Q: What does DD-PBE0 on HSE06 geometries give for a complex of carbon substituting for oxygen and hafnium substituting for zirconium in m-ZrO2 (charge -1, spin 1/2, on the O site with 4 Zr at a mean 2.21 Å, about C1 symmetry, nucleus: Zr with 6 O at 2.06 to 2.33 Å and 1 C at 2.19 Å, 2.19 Å from the atom with the most spin) (remark: this charge is never the stable one; the isotropic part lacks core polarization)?
A: The axial ⁹¹Zr hyperfine coupling b (A∥ = a + 2b) is -7.18 MHz.

Task: estimate the DD-PBE0 on HSE06 geometries result for lanthanum substituting for zirconium in hafnium zirconium oxide HfZrO4 (Pc) (polar orthorhombic phase, Hf and Zr in alternate (001) planes, charge +1, spin 1, about C1 symmetry, nucleus: Zr with 7 O at 2.02 to 2.28 Å, 7.23 Å from the atom with the most spin) (remark: a lower, rearranged state exists; the defect's images may have set the spin's place; the isotropic part lacks core polarization).
Answer: axial ⁹¹Zr hyperfine coupling b (A∥ = a + 2b) -0.42 MHz